Computed values

reaction SiH3N(CH3)2* → N(CH3)2* + SiH3* on Si-terminated PtSi(011) (axes b < a < c) precovered with 3.8 N(CH3)2 per nm², 1.58 nm² cell by rev-vdW-DF2 → nitrogen-silicon distance in the activated complex (bond being broken) 2.04 angstrom, magnitude of the TS imaginary frequency with the slab atoms held fixed 189 cm-1, Bader charge on the adsorbate in the transition state (net) -0.30 e, change in forward activation energy on including zero-point energy -0.06 eV